The reaction In* + 3 F* + Hdmae(g) → In vacancy + InF2(dmae)(g) + HF(g) (dmae = 2-dimethylaminoethoxide) at a top In atom (originally bonded to 3 O and 3 F) on F-terminated bixbyite In2O3(111) (3.4 F nm⁻²) (1.78 nm² cell) was studied in ωB97M-V//r2SCAN+rVV10 (remark: r2SCAN+rVV10 missed its lab check on which materials etch), where its energy change of the overall reaction per etched atom equals 5.79 eV. Within ωB97M-V//r2SCAN+rVV10, the reaction Hf* + 4 F* + THF(g) → Hf vacancy + HfF4(THF)(g) at a top Hf atom (originally bonded to 6 F; already out on the surface, 6.3 Å from its lattice site) on F-covered monoclinic HfO2(-111), 18.3 F atoms/nm² (in a rebuilt form of the surface, 1.31 nm² cell) (remark: not checked against measurements; the surface has many rebuilt forms, and lower ones may exist; the surface is metastable, as it has a lower form) is found to have an energy change of the overall reaction per etched atom of 1.50 eV. The reaction Mg* + 2 HCl(g) + 2 N2H4(g) → Mg vacancy holding 2 H + MgCl2(N2H4)2(g) at a top Mg atom (originally bonded to 5 O) on (100)-oriented MgO with a clean surface (1.41 nm² cell) was studied in HSE06-D3(BJ)//r2SCAN+rVV10 (remark: not checked against measurements), where its energy change of the overall reaction per etched atom equals -1.38 eV. Within RPBE//r2SCAN+rVV10, the reaction Al* + 3 F* + PEt3(g) → Al vacancy + AlF3(PEt3)(g) at a top Al atom (originally bonded to 3 F and 3 O) on (0001) surface of fluorinated α-Al2O3, 10.2 F atoms/nm² (in a rebuilt form of the surface, 1.37 nm² cell) (remark: not checked against measurements; the surface has many rebuilt forms, and lower ones may exist) is found to have an energy change of the overall reaction per etched atom of 1.42 eV. The etch reaction LaCl3(s) + 2 CH3SH(g) → LaCl(SCH3)2(g) + 2 HCl(g) of bulk LaCl3 (space group P63/m) was studied in rev-vdW-DF2//r2SCAN+rVV10 (remark: only r2SCAN+rVV10 has a lab check's verdict), where its energy change of the overall reaction per etched atom equals 4.85 eV. Within ωB97M-V//r2SCAN+rVV10, the reaction Zn* + 2 F* + 2 HBr(g) → ZnBr2(g) + 2 HF(g) at the added Zn atom (originally bonded to 5 F) on ZnF2(110) with a single ZnF2 unit added (1.65 nm² cell) (remark: r2SCAN+rVV10 missed its lab check on which materials etch) is found to have an energy change of the overall reaction per etched atom of 0.70 eV. The etch reaction CuCl(s) + SMe2(g) → CuCl(SMe2)(g) of bulk CuCl (space group F-43m) was studied in HSE06-D3(BJ)//r2SCAN+rVV10 (remark: only r2SCAN+rVV10 has a lab check's verdict), where its energy change of the overall reaction per etched atom equals 0.75 eV. Within RPBE//r2SCAN+rVV10, the reaction Ga* + 3 F* + 3 Hacac(g) → Ga vacancy + Ga(acac)3(g) + 3 HF(g) at a top Ga atom (originally bonded to 6 F) on GaF3(01-12) surface at a six-coordinate site (2.01 nm² cell) (remark: r2SCAN+rVV10 missed its lab check on which materials etch) is found to have an energy change of the overall reaction per etched atom of 1.90 eV. The reaction Ca* + 2 F* + H2(g) → Ca vacancy + CaHF(g) + HF(g) at a top Ca atom (originally bonded to 7 F) on CaF2(111) surface (1.52 nm² cell) was studied in ωB97M-V//r2SCAN+rVV10 (remark: r2SCAN+rVV10 missed its lab check on which materials etch), where its energy change of the overall reaction per etched atom equals 8.76 eV. The reaction Sr* + 2 F* + 2 Si(CH3)3(OCH3)(g) → Sr vacancy + Sr(OCH3)2(g) + 2 SiF(CH3)3(g) at a top Sr atom (originally bonded to 7 F) on SrF2(111) (1.29 nm² cell) was studied in HSE06-D3(BJ)//r2SCAN+rVV10 (remark: r2SCAN+rVV10 missed its lab check on which materials etch), where its energy change of the overall reaction per etched atom equals 6.99 eV. The etch reaction LaF3(s) + 2 PEt3(g) → LaF3(PEt3)2(g) of LaF3 bulk (space group P-3c1) was studied in rev-vdW-DF2//r2SCAN+rVV10 (remark: only r2SCAN+rVV10 has a lab check's verdict), where its energy change of the overall reaction per etched atom equals 2.34 eV. Within RPBE//r2SCAN+rVV10, the reaction Sc* + 3 F* + Htfac(g) → Sc vacancy + ScF2(tfac)(g) + HF(g) (tfac = trifluoroacetylacetonate) at a top Sc atom (originally bonded to 5 F) on ScF3(100) at its fivefold site (1.62 nm² cell) (remark: r2SCAN+rVV10 missed its lab check on which materials etch; includes a rearrangement of the surface; the vacancy's form may be peculiar to r2SCAN+rVV10) is found to have an energy change of the overall reaction per etched atom of 4.06 eV.